Within transition-state theory on RPBE with PBEsol's prefactor, a single Pd adatom at a close-packed step of Pd(100) (remark: the same calculation in r2SCAN+rVV10 missed its lab check on barriers; the slab's magnetism may be an artefact) is found to have a single-path hop rate of a step-attached adatom along the step foot at 25 °C of 410000 s⁻¹, a single-path hop rate of a step-attached adatom along the step foot at 100 °C of 1e+07 s⁻¹, a single-path hop rate of a step-attached adatom along the step foot at 250 °C of 3.9e+08 s⁻¹ and a single-path hop rate of a step-attached adatom along the step foot at 400 °C of 3e+09 s⁻¹. a single Sb adatom at an A step (with a square microfacet) of Ni(111) was studied in transition-state theory on RPBE (remark: the same calculation in r2SCAN+rVV10 missed its lab check on barriers), where its single-path hop rate of a step-attached adatom along the step foot at 25 °C equals 2e+06 s⁻¹, its single-path hop rate of a step-attached adatom along the step foot at 100 °C equals 3.4e+07 s⁻¹, its single-path hop rate of a step-attached adatom along the step foot at 250 °C equals 8.5e+08 s⁻¹ and its single-path hop rate of a step-attached adatom along the step foot at 400 °C equals 5.1e+09 s⁻¹. a single Cr adatom at an A step (with a square microfacet) of Ag(111) was studied in transition-state theory on RPBE with r2SCAN+rVV10's prefactor (remark: the same calculation in r2SCAN+rVV10 missed its lab check on barriers), where its single-path hop rate of a step-attached adatom along the step foot at 25 °C equals 1.8e+08 s⁻¹, its single-path hop rate of a step-attached adatom along the step foot at 100 °C equals 1.3e+09 s⁻¹, its single-path hop rate of a step-attached adatom along the step foot at 250 °C equals 1.2e+10 s⁻¹ and its single-path hop rate of a step-attached adatom along the step foot at 400 °C equals 4.3e+10 s⁻¹. Within transition-state theory on r2SCAN+rVV10, an isolated Bi adatom at the B-type step (triangular microfacet) on Au(111) (remark: this method missed its lab check on barriers) is found to have a single-path hop rate of a step-attached adatom along the step foot at 25 °C of 23000 s⁻¹, a single-path hop rate of a step-attached adatom along the step foot at 100 °C of 800000 s⁻¹, a single-path hop rate of a step-attached adatom along the step foot at 250 °C of 4.6e+07 s⁻¹ and a single-path hop rate of a step-attached adatom along the step foot at 400 °C of 4.3e+08 s⁻¹. a single Ta adatom at an A step (with a square microfacet) of Rh(111) was studied in transition-state theory on RPBE with PBEsol's prefactor (remark: the same calculation in r2SCAN+rVV10 missed its lab check on barriers; the adatom is metastable, as it's lower once it enters or rearranges the surface), where its single-path hop rate of a step-attached adatom along the step foot at 25 °C equals 12 s⁻¹, its single-path hop rate of a step-attached adatom along the step foot at 100 °C equals 2300 s⁻¹, its single-path hop rate of a step-attached adatom along the step foot at 250 °C equals 890000 s⁻¹ and its single-path hop rate of a step-attached adatom along the step foot at 400 °C equals 2.5e+07 s⁻¹.